DFT results

We ran r²SCAN on Sc₅Hf (Amm2) and found that its dNN(Sc–Hf) is 3.20 Å and its smallest scandium–scandium separation d_min is 3.21 Å.
When Cs₃RbK₂Cl₆ (C2/m) is calculated with r2SCAN+rVV10, the dNN(K–Cl) is 3.17 Å, the dNN(Rb–Cl) is 3.25 Å and the dNN(Cs–Cl) is 3.39 Å.
We ran r²SCAN on Sc6Ni5 (Immm) and found that its dNN(Sc–Ni) is 2.64 Å.
When La₃YPt₈ (R3m) is calculated with r²SCAN, the smallest platinum–platinum separation d_min is 2.72 Å, the dNN(La–Pt) is 3.19 Å and the dNN(Y–Pt) is 3.20 Å.
We ran r²SCAN on Ti₅Ta (P-62m) and found that its dNN(Ti–Ta) is 2.89 Å and its smallest titanium–titanium separation d_min is 2.90 Å.
When Hf3Si2 (P4/mbm) is calculated with r²SCAN, the smallest silicon–silicon separation d_min is 2.45 Å and the dNN(Hf–Si) is 2.72 Å.
We ran r²SCAN on K4UO2(CO3)3 (C2/c) and found that its dNN(C–O) is 1.25 Å, its dNN(U–O) is 1.82 Å and its dNN(K–O) is 2.67 Å.
When Y₂RuSi (P2₁/m) is calculated with r²SCAN, the dNN(Ru–Si) is 2.43 Å and the dNN(Y–Ru) is 2.86 Å.